First-principles data

Compound	System	Method	Remark	Result
pristine monoclinic HfO2(-111)	Si atom (bonded to 2 H and N, and to O of the surface) of intact adsorbed trisilylamine, surface coverage 0.76 nm⁻²	HSE06 ΔSCF on r²SCAN+rVV10 geometries	not checked against measurements; at best metastable, as a reacted form is lower	core-level Si 2p3/2 binding-energy shift (relative to Si bonded to 3 H and N in gaseous SiH3(NSi2H6)) -0.98 eV
pristine monoclinic ZrO2(-111)	Si atom (in Br3Si; bonded to 3 Br, and to O of the surface) of reacted SiBr4 (split into Br3Si (on O and Zr) and Br (on Zr)), surface coverage 0.75 nm⁻²	r²SCAN ΔSCF on r²SCAN+rVV10 geometries	not checked against measurements; other products may be lower	core-level Si 2p3/2 binding-energy shift (relative to Si bonded to 4 Br in gaseous SiBr4) -1.14 eV; initial-state part of the Si 2p3/2 shift (relative to Si bonded to 4 Br in gaseous SiBr4) -0.27 eV; final-state (screening) part of the Si 2p3/2 shift (relative to Si bonded to 4 Br in gaseous SiBr4) -0.87 eV
hydroxylated wurtzite ZnO(10-10), with 3.0 terminal OH, 3.0 bridging OH and 3.0 H2O per nm²	Si atom (in Cl3Si; bonded to 3 Cl, and to O of the surface) of the adsorbed product of the step O-H* + SiCl4 → O-SiCl3* + HCl, coverage 0.75 per nm²	PBEsol ΔSCF on r²SCAN+rVV10 geometries	not checked against measurements; the product may have lower forms	core-level Si 2p3/2 binding-energy shift (relative to Si bonded to 4 Cl in gaseous SiCl4) -2.42 eV
α-quartz SiO2(0001) with a geminal silanol surface concentration of 9.7 × 10¹⁴ cm⁻²	Si atom (bonded to 2 F, and to O of the surface) of intact adsorbed SiF2, surface coverage 0.70 nm⁻²	HSE06 ΔSCF on r²SCAN+rVV10 geometries	not checked against measurements	core-level Si 2p3/2 binding-energy shift (relative to Si bonded to 2 F in gaseous SiF2) -2.18 eV
hydroxylated alpha-phase Al2O3 (0001) with 15.3 × 10¹⁴ bridging OH groups per cm²	Si atom (in a molecule with no bond to the surface; bonded to N and 3 C; one of 2 alike) of intact adsorbed SiMe3(NHSiMe3), surface coverage 0.73 nm⁻²	PBEsol ΔSCF on r²SCAN+rVV10 geometries	not checked against measurements	core-level Si 2p3/2 binding-energy shift (relative to Si bonded to N and 3 C in gaseous SiMe3(NHSiMe3)) -1.00 eV
Cu(111) (clean surface)	Si atom (bonded to 3 H and N, and to 2 Cu of the surface) of intact adsorbed SiH3(NMe2), surface coverage 1.14 nm⁻²	r²SCAN ΔSCF on r²SCAN+rVV10 geometries	not checked against measurements	core-level Si 2p3/2 binding-energy shift (relative to Si bonded to 3 H and N in gaseous SiH3(NMe2), after adding the adsorbate-free surface's work function) -1.27 eV; initial-state part of the Si 2p3/2 shift (relative to Si bonded to 3 H and N in gaseous SiH3(NMe2), after adding the adsorbate-free surface's work function) 1.99 eV; final-state (screening) part of the Si 2p3/2 shift (relative to Si bonded to 3 H and N in gaseous SiH3(NMe2), after adding the adsorbate-free surface's work function) -3.26 eV
Si(100)(2×1) with 0.5 ML NH2 and 0.5 ML H paired on each dimer, with NH2 confined to one side of the row	Si atom (in SiH3; bonded to 3 H, and to N of the surface) of reacted Si2H6 (split into H5NSi (with NH2 from the slab, with no bond to the surface) and SiH3 (on Si)), surface coverage 0.85 nm⁻²	HSE06 ΔSCF on r²SCAN+rVV10 geometries	not checked against measurements; other products may be lower	core-level Si 2p3/2 binding-energy shift (relative to Si bonded to 3 H and Si in gaseous Si2H6) -1.15 eV
pristine Si0.5Ge0.5(100) with buckled dimers in a p(2×2) arrangement	Si atom (bonded to 2 N and 2 C) of intact adsorbed SiMe2(NMe2)2, surface coverage 0.82 nm⁻²	PBEsol ΔSCF on r²SCAN+rVV10 geometries	not checked against measurements; one random arrangement of the alloy; at best metastable, as a reacted form is lower	core-level Si 2p3/2 binding-energy shift (relative to Si bonded to 2 N and 2 C in gaseous SiMe2(NMe2)2) 0.73 eV
TiN(111), with a full layer of NH in the places of the next N	Si atom (in Cl3Si; bonded to 3 Cl, and to N of the surface) of the adsorbed product of the step N-H* + SiCl4 → N-SiCl3* + HCl, coverage 1.08 per nm²	r²SCAN ΔSCF on r²SCAN+rVV10 geometries	not checked against measurements; an idealized termination; the product may have lower forms	core-level Si 2p3/2 binding-energy shift (relative to Si bonded to 4 Cl in gaseous SiCl4, after adding the adsorbate-free surface's work function) -4.82 eV; initial-state part of the Si 2p3/2 shift (relative to Si bonded to 4 Cl in gaseous SiCl4, after adding the adsorbate-free surface's work function) -2.43 eV; final-state (screening) part of the Si 2p3/2 shift (relative to Si bonded to 4 Cl in gaseous SiCl4, after adding the adsorbate-free surface's work function) -2.39 eV